Calculated properties

bare tungsten(110), inhibitor layer of iodoethane (bound by EtI → C2H4* + I* + ½ H2), 1.48 nm² supercell, coverage of 0.7 molecules/nm²; r²SCAN+rVV10 (remark: the first product reacted further); fraction of the surface covered by the molecules' van der Waals spheres 0.21; diameter of the widest opening 9.1 Å; mean height of the molecules' top atoms above the surface 2.7 Å
the second transition state in the aqueous cleavage of the Ti-N bond of Ti(NH2)3-NHTi(NH2)3 (a cluster model of a nitrogen-rich nitride of Ti) by H2O2 (keeping its O-O bond), 3 further explicit waters, etchant at 1 mol/L, a path on which the metal first binds the new group; at this point: H transfer; B3LYP-D4/C-PCM; Ti-N distance (bond to the leaving group) 2.153 Å; magnitude of the imaginary frequency 761 cm-1
GaN (wurtzite), Dy content 16.7% of cation sites, fully relaxed Ga40Dy8N48 supercell, one special quasi-random structure; r²SCAN+rVV10 (remark: not checked against measurements); static permittivity perpendicular to c (at fixed strain) 10.57; static permittivity along c (at fixed strain) 12.36
cubic diamond (C), Zn at an interstitial site, neutral charge state; r²SCAN; distance from Zn to C (the nearest C) 1.72 Å; stretching force constant between Zn and C (the nearest C) 26.9 eV/Å²; distance from Zn to C (the 2nd nearest C) 1.75 Å; stretching force constant between Zn and C (the 2nd nearest C) 28.2 eV/Å²; distance from Zn to C (the 3rd to 4th nearest C) 1.80 Å; stretching force constant between Zn and C (the 3rd to 4th nearest C) 21.5 eV/Å²
SiH3N(CH3)2/δ-Ni2Si(100) (Ni-terminated, axes b < a < c); detailed balance with unit sticking on RPBE//rev-vdW-DF2 (remark: the same calculation in rev-vdW-DF2 missed its lab check on binding energies; some starts fell apart, so it may be short-lived); log10 of the desorption rate constant in s⁻¹ (200 °C) 7.2; log10 of the desorption rate constant in s⁻¹ (300 °C) 9.2; log10 of the desorption rate constant in s⁻¹ (400 °C) 10.6
RuO3 adsorbed on Ru(0001) already carrying 5.9 N adatoms per square nanometre, surface cell area 1.02 nm²; rev-vdW-DF2; shortest bond from adsorbate Ru to surface Ru 2.54 Å; shortest bond from adsorbate O to surface Ru 1.96 Å; longest Ru-O bond length within the adsorbate 1.95 Å
amorphous HfO2 film surface with an areal OH density of 6.7/nm², reaction C2H3O2* + H2 → AcOH + H* at a full inhibitor layer of acetic acid (bound by AcOH + OH* → C2H3O2* + H2O; 6.7 per nm²), 1.19 nm² supercell; rev-vdW-DF2//r²SCAN+rVV10 (remark: r2SCAN+rVV10 missed its lab check on layers' densities and losses; an approximate top, which may be no true saddle; an unconfirmed saddle; one patch of a glass that a learned potential made); activation barrier (from the adsorbed state) 2.01 eV; transition-state energy (relative to the separated reactants) 1.91 eV
reactant complex of the gas-phase reaction Al(CH3CH(CH3)O)(CH3)2 + Si(O)(OSiH3)3 → Al(CH3CH(CH2)O)(CH3)2 + Si(OH)(OSiH3)3, doublet; second reactant: a molecular model of a non-bridging oxygen, which is an Si-O radical; surface modeled: silica; r²SCAN-D4//ωB97X-D3(BJ) (remark: not checked against measurements); enthalpy at 298 K relative to the separated reactants -291.0 kJ/mol
CH3C(O)CHC(O)CHO* + O* → CH3C(O)CHC(O)CO* + OH* on Cu(111); harmonic transition-state theory on rev-vdW-DF2 (remark: this method missed its lab check on barriers; the barrier may be too low, as DFT didn't follow the whole path); log10 of the forward rate constant in s⁻¹ (200 °C, per site at unit coverages) 5.5; log10 of the forward rate constant in s⁻¹ (300 °C, per site at unit coverages) 7.1; log10 of the forward rate constant in s⁻¹ (400 °C, per site at unit coverages) 8.2; log10 of the backward rate constant in s⁻¹ (300 °C, per site at unit coverages) 4.6
dissociation of adsorbed cyclo[CH(SiI)CHCHCHCH] into adsorbed Cp and adsorbed SiI on Si-terminated C54-TiSi2(111); harmonic transition-state theory on optB88-vdW//rev-vdW-DF2 (remark: the same calculation in rev-vdW-DF2 missed its lab check on barriers); log10 of the forward rate constant in s⁻¹ (200 °C) 6.1; log10 of the forward rate constant in s⁻¹ (300 °C) 7.3; log10 of the forward rate constant in s⁻¹ (400 °C) 8.1
Si(100)-2×1:H, with a single H on every dimer atom, reaction [C4H9O3P]H* + MoCl5 → [C4H9O3P]MoCl4* + HCl at a full inhibitor layer of butylphosphonic acid (bound by BuPO3H2 + H* → PC4H10O3* + H2; 5.1 per nm²), less one molecule per cell,, 1.18 nm² supercell; rev-vdW-DF2//r²SCAN+rVV10 (remark: not checked against measurements; from a constrained structure, not a true saddle; the true top may be higher); transition-state energy (relative to the separated reactants) 0.27 eV; activation barrier (from the adsorbed state) 0.90 eV
wurtzite ZnO co-doped with Li (4.17% of cation sites) and Al (4.17% of cation sites), fully relaxed Zn44Li2Al2O48 supercell, one special quasi-random structure; GGA-PBEsol (remark: not checked against measurements); static permittivity perpendicular to c (at fixed strain) 9.61; static permittivity along c (at fixed strain) 10.49